Computed values

amorphous InGaZnO4 generated with a cooling rate of 3 K/ps, H atom (of a hydroxyl; nearest O at 0.982 and 1.82 Å; its O has Ga at 1.95 Å (which has 5 O), In at 2.12 Å (6 O)) at interstitial H (charge +1; as a hydroxyl; nearest metals Ga at 2.3 Å, Ga at 2.6 Å, In at 2.8 Å, Zn at 2.9 Å and In at 3.0 Å) by HSE06 on r2SCAN geometries (remark: such values missed their lab check, which had only other elements; a learned potential made the glass; includes a lasting rearrangement of the glass) => ²H C_Q 0.243 MHz, quadrupolar asymmetry parameter η_Q 0.04